Relaxed structures from a DFT study of Ir on Mo's site at the 1/2⟨111⟩ 71° mixed dislocation in Mo (Im-3m)

They can include metastable forms and reference structures, such as a clean host or a free molecule. Learned potentials proposed many of the starting structures, and made any amorphous part.

The defect in the dipole's cell (IrMo608), relaxed in PBEsol with the first 426 atoms held:
609
Lattice="37.2058 0 -0.4518 1.2365 31.0146 0.4354 0 0 8.1315" pbc="T T T"
Mo 36.503 13.11 -0.17
Mo 32.739 15.192 -0.154
Mo 25.064 1.937 -0.149
Mo 32.927 1.933 -0.083
Mo 28.993 4.07 -0.117
Mo 36.82 4.25 -0.085
Mo 21.181 4.267 -0.144
Mo 25.13 6.333 -0.12
Mo 32.86 6.316 -0.112
Mo 17.371 6.608 -0.111
Mo 28.992 8.49 -0.117
Mo 36.648 8.634 -0.127
Mo 21.357 8.67 -0.1
Mo 32.789 10.741 -0.128
Mo 25.204 10.775 -0.101
Mo 28.992 12.929 -0.115
Mo 21.506 13.174 -0.055
Mo 25.257 15.262 -0.067
Mo 13.905 9.036 0.001
Mo 17.725 11.089 -0.047
Mo 21.602 17.72 0.013
Mo 25.364 19.785 -0.009
Mo 10.41 11.468 0.111
Mo 25.914 24.302 0.098
Mo 22.092 26.64 0.133
Mo 6.924 9.01 0.228
Mo 2.95 15.581 0.2
Mo 26.207 28.594 0.22
Mo 22.271 30.952 0.219
Mo 3.434 6.584 0.337
Mo 3.089 11.046 0.273
Mo 30.236 26.26 0.323
Mo 30.23 30.675 0.32
Mo 3.693 2.279 0.429
Mo 7.634 4.643 0.438
Mo 34.261 28.602 0.422
Mo 38.205 30.953 0.424
Mo 34.562 24.32 0.545
Mo 11.747 2.535 0.604
Mo 19.779 2.158 0.719
Mo 15.888 4.507 0.737
Mo 11.963 6.821 0.708
Mo 35.222 15.301 0.719
Mo 35.098 19.82 0.652
Mo 31.366 21.813 0.748
Mo 27.685 1.873 0.775
Mo 35.569 2.031 0.842
Mo 31.592 4.093 0.797
Mo 23.794 4.17 0.767
Mo 27.705 6.286 0.785
Mo 35.445 6.386 0.794
Mo 19.969 6.503 0.786
Mo 31.546 8.502 0.784
Mo 23.896 8.584 0.795
Mo 16.336 8.886 0.841
Mo 27.727 10.72 0.792
Mo 35.31 10.815 0.764
Mo 20.198 10.967 0.831
Mo 31.505 12.939 0.774
Mo 23.987 13.062 0.827
Mo 27.742 15.172 0.808
Mo 31.481 17.376 0.753
Mo 27.792 19.628 0.838
Mo 20.321 15.509 0.894
Mo 24.059 17.587 0.887
Mo 24.305 22.133 0.948
Mo 9.275 9.206 1.041
Mo 12.848 11.391 0.952
Mo 1.182 26.657 0.961
Mo 5.542 11.198 1.137
Mo 1.664 17.777 1.082
Mo 28.678 24.198 1.081
Mo 24.753 26.512 1.052
Mo 20.862 28.861 1.069
Mo 24.936 30.825 1.146
Mo 6.079 6.699 1.244
Mo 1.978 8.735 1.219
Mo 1.771 13.242 1.159
Mo 28.894 28.484 1.185
Mo 2.253 4.361 1.279
Mo 32.871 30.719 1.268
Mo 2.436 0.066 1.365
Mo 6.379 2.417 1.367
Mo 33.007 26.376 1.351
Mo 36.948 28.74 1.36
Mo 10.405 4.759 1.465
Mo 37.551 19.973 1.516
Mo 37.207 24.435 1.452
Mo 18.37 0.067 1.57
Mo 22.428 2.039 1.639
Mo 14.434 2.425 1.569
Mo 37.691 15.438 1.589
Mo 33.953 17.482 1.607
Mo 33.717 22.009 1.561
Mo 30.302 1.872 1.702
Mo 26.396 4.1 1.68
Mo 34.199 4.157 1.712
Mo 18.549 4.379 1.656
Mo 30.28 6.28 1.691
Mo 22.553 6.41 1.687
Mo 14.726 6.717 1.691
Mo 26.442 8.519 1.693
Mo 34.1 8.553 1.686
Mo 18.83 8.77 1.719
Mo 30.258 10.707 1.687
Mo 22.694 10.862 1.719
Mo 26.483 12.975 1.71
Mo 34.012 13.005 1.66
Mo 30.241 15.144 1.683
Mo 30.231 19.551 1.678
Mo 15.277 11.234 1.798
Mo 19.039 13.299 1.776
Mo 22.786 15.382 1.77
Mo 26.517 17.452 1.752
Mo 22.916 19.93 1.836
Mo 26.736 21.983 1.788
Mo 11.562 9.219 1.891
Mo 23.269 24.411 1.9
Mo 7.973 11.368 1.982
Mo 4.231 13.387 2.03
Mo 27.464 26.366 2.005
Mo 23.527 28.731 1.992
Mo 0.83 6.478 2.149
Mo 4.482 8.855 2.097
Mo 0.609 10.919 2.105
Mo 27.591 30.718 2.084
Mo 1.02 2.149 2.216
Mo 4.919 4.491 2.198
Mo 8.834 6.815 2.218
Mo 31.571 28.487 2.169
Mo 35.532 30.827 2.206
Mo 9.07 2.532 2.331
Mo 31.807 24.203 2.282
Mo 35.722 26.528 2.302
Mo 36.159 22.164 2.403
Mo 17.114 2.289 2.507
Mo 13.177 4.653 2.495
Mo 36.503 13.11 2.54
Mo 36.41 17.632 2.47
Mo 32.668 19.651 2.517
Mo 25.064 1.937 2.562
Mo 32.927 1.933 2.628
Mo 28.993 4.07 2.593
Mo 36.82 4.25 2.625
Mo 21.181 4.267 2.567
Mo 25.13 6.333 2.59
Mo 32.86 6.316 2.599
Mo 17.371 6.608 2.6
Mo 28.992 8.49 2.594
Mo 36.648 8.634 2.584
Mo 21.357 8.67 2.61
Mo 32.789 10.741 2.583
Mo 25.204 10.775 2.61
Mo 28.992 12.929 2.596
Mo 32.739 15.192 2.556
Mo 25.257 15.262 2.644
Mo 28.991 17.365 2.607
Mo 29.079 21.8 2.609
Mo 13.905 9.036 2.712
Mo 17.725 11.089 2.663
Mo 21.506 13.174 2.656
Mo 21.602 17.72 2.723
Mo 25.364 19.785 2.702
Mo 2.414 28.87 2.735
Mo 10.41 11.467 2.822
Mo 25.915 24.302 2.808
Mo 22.092 26.64 2.843
Mo 6.924 9.01 2.939
Mo 2.95 15.581 2.911
Mo 26.207 28.594 2.931
Mo 22.271 30.952 2.93
Mo 3.434 6.584 3.047
Mo 3.089 11.046 2.983
Mo 30.236 26.26 3.034
Mo 30.23 30.675 3.031
Mo 3.693 2.279 3.139
Mo 7.634 4.643 3.148
Mo 34.261 28.602 3.132
Mo 38.205 30.953 3.135
Mo 11.747 2.535 3.315
Mo 34.562 24.32 3.256
Mo 19.779 2.158 3.43
Mo 15.888 4.507 3.448
Mo 11.963 6.821 3.419
Mo 35.222 15.301 3.429
Mo 35.098 19.82 3.363
Mo 27.685 1.873 3.485
Mo 31.592 4.093 3.508
Mo 23.794 4.17 3.477
Mo 27.705 6.286 3.495
Mo 35.445 6.386 3.505
Mo 19.969 6.503 3.497
Mo 31.546 8.502 3.495
Mo 23.896 8.584 3.505
Mo 27.727 10.72 3.502
Mo 35.31 10.815 3.475
Mo 20.198 10.967 3.542
Mo 31.505 12.939 3.485
Mo 23.987 13.062 3.537
Mo 27.742 15.172 3.518
Mo 31.481 17.376 3.464
Mo 27.792 19.628 3.548
Mo 31.366 21.813 3.458
Mo 35.569 2.031 3.553
Mo 16.336 8.886 3.552
Mo 20.321 15.509 3.605
Mo 24.059 17.587 3.598
Mo 12.848 11.391 3.662
Mo 24.305 22.133 3.658
Mo 1.182 26.657 3.671
Mo 9.274 9.205 3.752
Mo 5.542 11.198 3.848
Mo 1.664 17.777 3.792
Mo 28.677 24.197 3.791
Mo 24.753 26.512 3.762
Mo 20.862 28.861 3.78
Mo 1.978 8.735 3.929
Mo 1.771 13.242 3.869
Mo 28.894 28.484 3.895
Mo 24.936 30.825 3.857
Mo 2.253 4.361 3.99
Mo 6.079 6.699 3.954
Mo 32.871 30.719 3.978
Mo 2.436 0.066 4.075
Mo 6.379 2.417 4.078
Mo 33.007 26.376 4.062
Mo 36.948 28.74 4.071
Mo 10.405 4.759 4.176
Mo 37.551 19.973 4.227
Mo 37.207 24.435 4.163
Mo 18.37 0.067 4.28
Mo 22.428 2.039 4.349
Mo 14.434 2.425 4.279
Mo 37.691 15.438 4.299
Mo 33.953 17.482 4.318
Mo 33.717 22.009 4.271
Mo 30.302 1.872 4.413
Mo 26.396 4.1 4.39
Mo 34.199 4.157 4.423
Mo 18.549 4.379 4.367
Mo 30.28 6.28 4.402
Mo 22.553 6.41 4.398
Mo 14.726 6.717 4.402
Mo 26.442 8.519 4.404
Mo 34.1 8.553 4.396
Mo 18.83 8.77 4.429
Mo 30.258 10.707 4.397
Mo 22.694 10.862 4.429
Mo 26.483 12.975 4.42
Mo 34.012 13.005 4.37
Mo 30.241 15.144 4.393
Mo 30.231 19.551 4.388
Mo 15.277 11.234 4.509
Mo 19.039 13.299 4.487
Mo 22.786 15.382 4.48
Mo 26.517 17.452 4.462
Mo 22.916 19.93 4.547
Mo 26.736 21.983 4.498
Mo 11.562 9.219 4.602
Mo 23.269 24.411 4.61
Mo 7.973 11.368 4.693
Mo 4.231 13.387 4.741
Mo 27.464 26.366 4.715
Mo 23.527 28.731 4.703
Mo 4.482 8.855 4.808
Mo 0.609 10.919 4.816
Mo 27.591 30.718 4.794
Mo 1.02 2.149 4.926
Mo 4.919 4.491 4.909
Mo 0.83 6.478 4.86
Mo 8.834 6.815 4.928
Mo 31.571 28.487 4.879
Mo 35.532 30.827 4.917
Mo 9.07 2.532 5.041
Mo 31.806 24.204 4.992
Mo 35.722 26.528 5.012
Mo 36.159 22.164 5.113
Mo 17.114 2.289 5.218
Mo 13.177 4.653 5.205
Mo 36.41 17.632 5.18
Mo 32.668 19.651 5.228
Mo 25.064 1.937 5.272
Mo 32.927 1.933 5.338
Mo 28.993 4.07 5.304
Mo 36.82 4.25 5.336
Mo 21.181 4.267 5.277
Mo 25.13 6.333 5.301
Mo 32.86 6.316 5.309
Mo 17.371 6.608 5.31
Mo 28.992 8.49 5.304
Mo 36.648 8.634 5.294
Mo 21.357 8.67 5.321
Mo 32.788 10.741 5.293
Mo 25.204 10.775 5.32
Mo 28.992 12.929 5.307
Mo 36.503 13.11 5.251
Mo 32.739 15.192 5.267
Mo 28.991 17.365 5.318
Mo 29.079 21.8 5.319
Mo 13.905 9.036 5.422
Mo 17.725 11.089 5.374
Mo 21.506 13.174 5.366
Mo 25.257 15.262 5.354
Mo 21.602 17.721 5.434
Mo 25.364 19.785 5.412
Mo 2.414 28.87 5.445
Mo 10.41 11.467 5.532
Mo 25.914 24.302 5.519
Mo 6.924 9.01 5.649
Mo 2.95 15.581 5.621
Mo 22.092 26.64 5.554
Mo 26.207 28.594 5.641
Mo 22.271 30.952 5.64
Mo 3.089 11.046 5.694
Mo 30.235 26.26 5.744
Mo 30.23 30.675 5.741
Mo 3.693 2.279 5.85
Mo 3.434 6.584 5.758
Mo 34.261 28.602 5.843
Mo 38.205 30.953 5.845
Mo 7.634 4.642 5.859
Mo 11.747 2.535 6.025
Mo 34.561 24.32 5.966
Mo 19.779 2.158 6.14
Mo 11.963 6.821 6.129
Mo 35.222 15.301 6.14
Mo 35.098 19.82 6.073
Mo 27.685 1.873 6.196
Mo 31.592 4.093 6.218
Mo 23.794 4.17 6.188
Mo 15.888 4.507 6.158
Mo 27.705 6.286 6.206
Mo 35.445 6.386 6.215
Mo 19.969 6.503 6.207
Mo 31.546 8.502 6.205
Mo 23.896 8.584 6.216
Mo 27.727 10.72 6.213
Mo 35.31 10.815 6.185
Mo 31.505 12.939 6.195
Mo 23.987 13.062 6.248
Mo 27.742 15.172 6.229
Mo 31.481 17.376 6.174
Mo 31.366 21.813 6.169
Mo 35.569 2.031 6.263
Mo 16.336 8.886 6.262
Mo 20.198 10.967 6.252
Mo 20.321 15.509 6.315
Mo 24.059 17.587 6.308
Mo 27.792 19.628 6.259
Mo 12.848 11.39 6.373
Mo 24.305 22.133 6.369
Mo 1.182 26.657 6.382
Mo 9.274 9.206 6.463
Mo 1.664 17.777 6.503
Mo 28.677 24.197 6.502
Mo 24.753 26.512 6.473
Mo 20.862 28.861 6.49
Mo 1.978 8.735 6.64
Mo 5.542 11.198 6.558
Mo 1.771 13.242 6.58
Mo 28.894 28.484 6.606
Mo 24.936 30.826 6.567
Mo 2.253 4.361 6.7
Mo 6.079 6.699 6.665
Mo 32.871 30.719 6.689
Mo 2.436 0.066 6.786
Mo 6.379 2.417 6.789
Mo 33.007 26.376 6.772
Mo 36.948 28.74 6.781
Mo 10.405 4.758 6.887
Mo 37.551 19.973 6.937
Mo 37.207 24.435 6.873
Mo 18.37 0.067 6.991
Mo 14.434 2.425 6.99
Mo 37.691 15.438 7.009
Mo 33.953 17.482 7.028
Mo 33.717 22.009 6.981
Mo 30.302 1.872 7.124
Mo 22.428 2.039 7.06
Mo 26.396 4.1 7.101
Mo 34.199 4.157 7.134
Mo 18.549 4.379 7.078
Mo 30.28 6.28 7.113
Mo 22.553 6.41 7.109
Mo 14.726 6.717 7.113
Mo 26.442 8.519 7.115
Mo 34.1 8.553 7.107
Mo 18.83 8.77 7.14
Mo 30.258 10.707 7.108
Mo 22.694 10.862 7.14
Mo 26.483 12.975 7.131
Mo 34.012 13.005 7.081
Mo 30.241 15.144 7.104
Mo 30.231 19.551 7.098
Mo 15.277 11.234 7.22
Mo 19.039 13.299 7.198
Mo 22.786 15.382 7.191
Mo 26.517 17.452 7.172
Mo 26.736 21.983 7.208
Mo 11.562 9.219 7.313
Mo 22.916 19.93 7.257
Mo 23.269 24.411 7.32
Mo 7.973 11.368 7.404
Mo 27.464 26.366 7.425
Mo 23.527 28.731 7.413
Mo 4.482 8.855 7.519
Mo 0.609 10.919 7.527
Mo 4.231 13.387 7.452
Mo 27.591 30.718 7.504
Mo 1.02 2.149 7.637
Mo 4.919 4.491 7.62
Mo 0.83 6.478 7.571
Mo 8.834 6.815 7.639
Mo 31.571 28.487 7.589
Mo 35.532 30.827 7.627
Mo 31.807 24.204 7.702
Mo 35.722 26.528 7.722
Mo 9.07 2.532 7.752
Mo 36.159 22.164 7.823
Mo 17.114 2.289 7.929
Mo 13.177 4.653 7.916
Mo 36.41 17.632 7.89
Mo 32.668 19.651 7.938
Mo 28.991 17.365 8.028
Mo 29.078 21.8 8.029
Mo 2.414 28.87 8.156
Mo 14.124 13.567 0.037
Mo 17.855 15.637 0.018
Mo 10.4 15.876 0.106
Mo 21.81 22.249 0.07
Mo 6.689 13.537 0.182
Mo 7.77 0.299 0.521
Mo 15.705 0.193 0.642
Mo 16.581 13.433 0.902
Mo 5.073 28.986 0.947
Mo 9.161 13.643 1.036
Mo 12.898 15.848 0.981
Mo 16.653 17.958 0.962
Mo 9.138 18.082 1.016
Mo 20.442 20.052 0.958
Mo 5.334 20.204 1.024
Mo 12.931 20.269 0.989
Mo 1.457 22.284 1.022
Mo 16.744 22.434 0.994
Mo 9.058 22.519 0.993
Mo 20.671 24.515 1.003
Mo 5.199 24.632 0.994
Mo 12.953 24.765 0.99
Mo 16.845 26.847 1.021
Mo 9.05 26.924 0.992
Mo 12.955 29.143 1.013
Mo 5.419 15.719 1.071
Mo 10.411 0.344 1.469
Mo 19.135 17.845 1.843
Mo 11.65 13.654 1.893
Mo 7.902 15.825 1.943
Mo 15.385 15.755 1.855
Mo 11.65 18.093 1.904
Mo 15.434 20.244 1.89
Mo 7.856 20.279 1.917
Mo 19.285 22.348 1.89
Mo 3.992 22.384 1.915
Ir 11.65 22.528 1.904
Mo 7.783 24.7 1.9
Mo 15.508 24.683 1.909
Mo 3.822 26.768 1.873
Mo 19.46 26.752 1.932
Mo 11.648 26.944 1.905
Mo 7.714 29.087 1.872
Mo 15.578 29.083 1.936
Mo 4.138 17.908 1.959
Mo 5.11 0.191 2.293
Mo 13.049 0.3 2.415
Mo 14.123 13.568 2.748
Mo 17.855 15.638 2.729
Mo 10.401 15.876 2.817
Mo 6.631 18.015 2.84
Mo 14.157 18.046 2.789
Mo 2.827 20.1 2.846
Mo 17.945 20.157 2.78
Mo 10.366 20.281 2.822
Mo 21.81 22.249 2.781
Mo 6.543 22.465 2.813
Mo 14.237 22.5 2.817
Mo 2.606 24.541 2.802
Mo 18.086 24.609 2.812
Mo 10.343 24.769 2.819
Mo 6.444 26.86 2.787
Mo 14.244 26.917 2.818
Mo 10.34 29.144 2.797
Mo 6.688 13.536 2.893
Mo 18.212 28.979 2.859
Mo 7.769 0.3 3.232
Mo 15.705 0.193 3.353
Mo 16.581 13.433 3.613
Mo 9.16 13.643 3.747
Mo 12.899 15.848 3.691
Mo 16.653 17.957 3.672
Mo 9.13 18.068 3.731
Mo 20.444 20.052 3.669
Mo 5.333 20.205 3.735
Mo 12.896 20.332 3.686
Mo 1.458 22.283 3.732
Mo 16.758 22.434 3.711
Mo 9.134 22.516 3.69
Mo 20.672 24.515 3.714
Mo 5.198 24.631 3.704
Mo 12.915 24.697 3.687
Mo 16.845 26.848 3.732
Mo 9.043 26.936 3.708
Mo 5.072 28.987 3.657
Mo 12.956 29.143 3.723
Mo 5.419 15.718 3.781
Mo 10.41 0.342 4.179
Mo 11.649 13.654 4.603
Mo 15.384 15.758 4.565
Mo 19.135 17.846 4.554
Mo 11.65 18.093 4.613
Mo 15.435 20.244 4.6
Mo 7.855 20.278 4.627
Mo 19.28 22.349 4.601
Mo 3.995 22.384 4.625
Mo 11.648 22.528 4.64
Mo 7.783 24.7 4.61
Mo 15.509 24.685 4.619
Mo 3.823 26.769 4.584
Mo 19.46 26.751 4.642
Mo 11.649 26.946 4.615
Mo 7.717 29.082 4.584
Mo 15.576 29.08 4.647
Mo 7.904 15.829 4.655
Mo 4.139 17.908 4.67
Mo 5.11 0.191 5.004
Mo 13.05 0.301 5.125
Mo 17.855 15.638 5.439
Mo 14.123 13.567 5.458
Mo 10.4 15.875 5.529
Mo 14.151 18.057 5.492
Mo 17.948 20.157 5.492
Mo 10.385 20.313 5.523
Mo 21.809 22.249 5.491
Mo 6.558 22.465 5.515
Mo 14.197 22.499 5.517
Mo 2.606 24.541 5.512
Mo 18.088 24.609 5.524
Mo 10.362 24.736 5.518
Mo 6.441 26.861 5.498
Mo 14.236 26.904 5.52
Mo 10.34 29.147 5.508
Mo 6.689 13.538 5.603
Mo 6.63 18.014 5.552
Mo 2.827 20.1 5.556
Mo 18.213 28.979 5.57
Mo 7.77 0.299 5.943
Mo 15.704 0.192 6.064
Mo 16.581 13.434 6.323
Mo 12.899 15.846 6.4
Mo 16.654 17.957 6.381
Mo 9.144 18.094 6.444
Mo 20.442 20.052 6.379
Mo 5.331 20.204 6.444
Mo 12.913 20.3 6.419
Mo 1.459 22.284 6.443
Mo 16.729 22.435 6.424
Mo 9.097 22.516 6.425
Mo 20.671 24.515 6.424
Mo 5.196 24.632 6.414
Mo 12.934 24.73 6.424
Mo 16.848 26.849 6.442
Mo 9.059 26.912 6.421
Mo 5.072 28.986 6.368
Mo 12.955 29.145 6.433
Mo 9.161 13.643 6.457
Mo 5.419 15.718 6.492
Mo 10.412 0.342 6.89
Mo 11.65 13.654 7.314
Mo 15.383 15.759 7.275
Mo 19.134 17.845 7.264
Mo 11.65 18.093 7.326
Mo 15.435 20.244 7.312
Mo 7.855 20.278 7.338
Mo 19.283 22.349 7.31
Mo 3.997 22.384 7.335
Mo 11.648 22.529 7.302
Mo 7.782 24.702 7.321
Mo 15.51 24.683 7.33
Mo 3.822 26.768 7.295
Mo 11.647 26.946 7.326
Mo 7.715 29.085 7.293
Mo 7.903 15.828 7.365
Mo 4.139 17.909 7.381
Mo 19.459 26.752 7.353
Mo 15.575 29.078 7.356
Mo 5.109 0.192 7.714
Mo 13.05 0.301 7.836
Mo 14.165 18.031 8.205
Mo 17.946 20.158 8.201
Mo 6.528 22.465 8.228
Mo 2.605 24.54 8.223
Mo 18.087 24.608 8.234
Mo 6.443 26.861 8.208
Mo 14.252 26.93 8.234
Mo 10.34 29.144 8.218
Mo 6.631 18.015 8.261
Mo 2.826 20.1 8.267
Mo 10.402 20.346 8.258
Mo 14.16 22.5 8.252
Mo 10.381 24.704 8.254
Mo 18.213 28.98 8.28
